{"formula": "CaMgCd₂O₄", "sg": "Pmn2₁, No. 31", "xc": "DFT-r2SCAN", "largest squared coupling factor of the longitudinal thickness mode [%]": 27.4, "maximum longitudinal piezoelectric strain coefficient [pC/N]": 83.8, "piezoelectric coefficient e_33 along the direction of its maximum [C/m²]": 1.70, "largest thin-film transverse piezoelectric coefficient e31,f [C/m²]": 2.34, "maximum piezoelectric voltage constant g_33 [mV m/N]": 315.4, "maximum energy harvesting figure of merit e31,f²/ε [GPa]": 48.6}
{"formula": "GaVO₄", "sg": "Pc, No. 7", "xc": "DFT-r2SCAN", "largest squared coupling factor of the longitudinal thickness mode [%]": 9.6, "piezoelectric coefficient e_33 along the direction of its maximum [C/m²]": 0.39, "largest thin-film transverse piezoelectric coefficient e31,f [C/m²]": 0.32, "maximum energy harvesting figure of merit e31,f²/ε [GPa]": 2.0, "max. thickness-shear k² [%]": 11.2}
{"formula": "VO₂F", "sg": "Cc, No. 9", "xc": "DFT-r2SCAN", "largest squared coupling factor of the longitudinal thickness mode [%]": 59.3, "piezoelectric coefficient e_33 along the direction of its maximum [C/m²]": 2.97, "largest thin-film transverse piezoelectric coefficient e31,f [C/m²]": 7.64, "maximum piezoelectric voltage constant g_33 [mV m/N]": 250.4, "maximum energy harvesting figure of merit e31,f²/ε [GPa]": 80.8, "d_h [pC/N]": 16.2}
{"formula": "LiAl2TaN4", "sg": "Pmn21", "xc": "DFT-r2SCAN", "largest squared coupling factor of the longitudinal thickness mode [%]": 8.8, "maximum longitudinal piezoelectric strain coefficient [pC/N]": 9.4, "piezoelectric coefficient e_33 along the direction of its maximum [C/m²]": 1.37, "largest thin-film transverse piezoelectric coefficient e31,f [C/m²]": 0.95, "maximum piezoelectric voltage constant g_33 [mV m/N]": 86.0, "maximum energy harvesting figure of merit e31,f²/ε [GPa]": 8.8}
{"formula": "HBO2", "sg": "P1", "xc": "DFT-r2SCAN", "largest squared coupling factor of the longitudinal thickness mode [%]": 16.2, "maximum longitudinal piezoelectric strain coefficient [pC/N]": 8.8, "piezoelectric coefficient e_33 along the direction of its maximum [C/m²]": 1.42, "largest thin-film transverse piezoelectric coefficient e31,f [C/m²]": 1.95, "maximum piezoelectric voltage constant g_33 [mV m/N]": 132.3, "maximum energy harvesting figure of merit e31,f²/ε [GPa]": 58.0}
{"formula": "rhombohedral BaTiO₃", "sg": "R3m, No. 160", "xc": "DFT-r2SCAN", "largest squared coupling factor of the longitudinal thickness mode [%]": 44.4, "maximum longitudinal piezoelectric strain coefficient [pC/N]": 164.2, "piezoelectric coefficient e_33 along the direction of its maximum [C/m²]": 5.95, "largest thin-film transverse piezoelectric coefficient e31,f [C/m²]": 10.99, "maximum piezoelectric voltage constant g_33 [mV m/N]": 122.4, "maximum energy harvesting figure of merit e31,f²/ε [GPa]": 111.3}
{"formula": "LaAlN₂", "sg": "P3₁21, No. 152", "xc": "DFT-r2SCAN", "largest squared coupling factor of the longitudinal thickness mode [%]": 1.3, "maximum longitudinal piezoelectric strain coefficient [pC/N]": 4.8, "piezoelectric coefficient e_33 along the direction of its maximum [C/m²]": 0.77, "largest thin-film transverse piezoelectric coefficient e31,f [C/m²]": 1.17, "maximum piezoelectric voltage constant g_33 [mV m/N]": 27.3, "maximum energy harvesting figure of merit e31,f²/ε [GPa]": 8.1}
{"formula": "Ca₂Ga₂O₅", "sg": "Ima2, No. 46", "xc": "DFT-r2SCAN", "largest squared coupling factor of the longitudinal thickness mode [%]": 2.2, "maximum longitudinal piezoelectric strain coefficient [pC/N]": 6.1, "piezoelectric coefficient e_33 along the direction of its maximum [C/m²]": 0.92, "largest thin-film transverse piezoelectric coefficient e31,f [C/m²]": 1.04, "maximum piezoelectric voltage constant g_33 [mV m/N]": 38.2, "maximum energy harvesting figure of merit e31,f²/ε [GPa]": 7.0}
{"formula": "tetragonal LiBO₂", "xc": "DFT-r2SCAN", "largest squared coupling factor of the longitudinal thickness mode [%]": 1.0, "maximum longitudinal piezoelectric strain coefficient [pC/N]": 2.3, "piezoelectric coefficient e_33 along the direction of its maximum [C/m²]": 0.52, "largest thin-film transverse piezoelectric coefficient e31,f [C/m²]": 1.22, "maximum piezoelectric voltage constant g_33 [mV m/N]": 32.9, "maximum energy harvesting figure of merit e31,f²/ε [GPa]": 17.1}
{"formula": "Ba2TiO4", "sg": "Fmm2", "xc": "DFT-r2SCAN", "largest squared coupling factor of the longitudinal thickness mode [%]": 28.8, "maximum longitudinal piezoelectric strain coefficient [pC/N]": 59.2, "piezoelectric coefficient e_33 along the direction of its maximum [C/m²]": 5.13, "largest thin-film transverse piezoelectric coefficient e31,f [C/m²]": 3.93, "maximum piezoelectric voltage constant g_33 [mV m/N]": 72.7, "maximum energy harvesting figure of merit e31,f²/ε [GPa]": 18.6}
{"formula": "NaBaMgGaS₄", "sg": "I-4, No. 82", "xc": "DFT-r2SCAN", "largest squared coupling factor of the longitudinal thickness mode [%]": 3.7, "maximum longitudinal piezoelectric strain coefficient [pC/N]": 13.2, "piezoelectric coefficient e_33 along the direction of its maximum [C/m²]": 0.47, "largest thin-film transverse piezoelectric coefficient e31,f [C/m²]": 0.99, "maximum piezoelectric voltage constant g_33 [mV m/N]": 133.0, "maximum energy harvesting figure of merit e31,f²/ε [GPa]": 9.6}
{"formula": "Sc₄TiO₈", "sg": "Cm, No. 8", "xc": "DFT-r2SCAN", "largest squared coupling factor of the longitudinal thickness mode [%]": 0.7, "maximum longitudinal piezoelectric strain coefficient [pC/N]": 3.4, "piezoelectric coefficient e_33 along the direction of its maximum [C/m²]": 0.56, "largest thin-film transverse piezoelectric coefficient e31,f [C/m²]": 0.73, "maximum piezoelectric voltage constant g_33 [mV m/N]": 14.9, "d_h [pC/N]": 1.2}
{"formula": "ScGaAs₂", "sg": "Pmc2₁, No. 26", "xc": "DFT-r2SCAN", "largest squared coupling factor of the longitudinal thickness mode [%]": 17.7, "piezoelectric coefficient e_33 along the direction of its maximum [C/m²]": 1.16, "largest thin-film transverse piezoelectric coefficient e31,f [C/m²]": 2.09, "maximum piezoelectric voltage constant g_33 [mV m/N]": 458.7, "maximum energy harvesting figure of merit e31,f²/ε [GPa]": 22.4, "max. thickness-shear k² [%]": 46.3}
{"formula": "SiO₂", "sg": "P6₁, No. 169", "xc": "DFT-r2SCAN", "largest squared coupling factor of the longitudinal thickness mode [%]": 0.2, "maximum longitudinal piezoelectric strain coefficient [pC/N]": 0.8, "piezoelectric coefficient e_33 along the direction of its maximum [C/m²]": 0.08, "largest thin-film transverse piezoelectric coefficient e31,f [C/m²]": 0.16, "maximum piezoelectric voltage constant g_33 [mV m/N]": 23.0, "maximum energy harvesting figure of merit e31,f²/ε [GPa]": 0.7}
{"formula": "ScAl₂N₃", "sg": "Cmc2₁, No. 36", "xc": "DFT-r2SCAN", "largest squared coupling factor of the longitudinal thickness mode [%]": 19.7, "maximum longitudinal piezoelectric strain coefficient [pC/N]": 19.8, "piezoelectric coefficient e_33 along the direction of its maximum [C/m²]": 2.67, "largest thin-film transverse piezoelectric coefficient e31,f [C/m²]": 2.41, "maximum piezoelectric voltage constant g_33 [mV m/N]": 103.6, "maximum energy harvesting figure of merit e31,f²/ε [GPa]": 36.8}
{"formula": "Rb2NaSbSe2S2", "sg": "Fmm2", "xc": "r²SCAN+rVV10", "largest squared coupling factor of the longitudinal thickness mode [%]": 13.9, "piezoelectric coefficient e_33 along the direction of its maximum [C/m²]": 0.52, "largest thin-film transverse piezoelectric coefficient e31,f [C/m²]": 0.81, "maximum piezoelectric voltage constant g_33 [mV m/N]": 510.9, "maximum energy harvesting figure of merit e31,f²/ε [GPa]": 7.4, "d_h [pC/N]": 3.5}
{"formula": "Mg2TaN3", "sg": "Cmc21", "xc": "DFT-r2SCAN", "largest squared coupling factor of the longitudinal thickness mode [%]": 15.4, "maximum longitudinal piezoelectric strain coefficient [pC/N]": 24.5, "piezoelectric coefficient e_33 along the direction of its maximum [C/m²]": 1.56, "largest thin-film transverse piezoelectric coefficient e31,f [C/m²]": 1.74, "maximum piezoelectric voltage constant g_33 [mV m/N]": 174.5, "maximum energy harvesting figure of merit e31,f²/ε [GPa]": 27.5}
{"formula": "MgAl3GeN5", "sg": "C2221", "xc": "DFT-r2SCAN", "largest squared coupling factor of the longitudinal thickness mode [%]": 1.3, "maximum longitudinal piezoelectric strain coefficient [pC/N]": 1.9, "piezoelectric coefficient e_33 along the direction of its maximum [C/m²]": 0.63, "largest thin-film transverse piezoelectric coefficient e31,f [C/m²]": 0.62, "maximum piezoelectric voltage constant g_33 [mV m/N]": 24.9, "maximum energy harvesting figure of merit e31,f²/ε [GPa]": 5.1}
{"formula": "KNa₂AlF₆", "sg": "R3, No. 146", "xc": "DFT-r2SCAN", "largest squared coupling factor of the longitudinal thickness mode [%]": 4.0, "maximum longitudinal piezoelectric strain coefficient [pC/N]": 8.1, "piezoelectric coefficient e_33 along the direction of its maximum [C/m²]": 0.44, "largest thin-film transverse piezoelectric coefficient e31,f [C/m²]": 0.39, "maximum piezoelectric voltage constant g_33 [mV m/N]": 132.7, "maximum energy harvesting figure of merit e31,f²/ε [GPa]": 2.6}
{"formula": "K₂NaSbSeS₃", "sg": "P2₁, No. 4", "xc": "r²SCAN+rVV10", "largest squared coupling factor of the longitudinal thickness mode [%]": 6.2, "maximum longitudinal piezoelectric strain coefficient [pC/N]": 25.7, "piezoelectric coefficient e_33 along the direction of its maximum [C/m²]": 0.39, "largest thin-film transverse piezoelectric coefficient e31,f [C/m²]": 0.48, "maximum piezoelectric voltage constant g_33 [mV m/N]": 294.2, "maximum energy harvesting figure of merit e31,f²/ε [GPa]": 2.9}
{"formula": "NaI", "sg": "P63/mmc", "xc": "a symmetry test for piezoelectricity", "largest squared coupling factor of the longitudinal thickness mode [%]": 0.0, "maximum longitudinal piezoelectric strain coefficient [pC/N]": 0.0, "absolute value of the piezoelectric charge constant d_33 along the c axis [pC/N]": 0.0, "piezoelectric coefficient e_33 along the direction of its maximum [C/m²]": 0.00, "largest thin-film transverse piezoelectric coefficient e31,f [C/m²]": 0.00, "maximum piezoelectric voltage constant g_33 [mV m/N]": 0.0}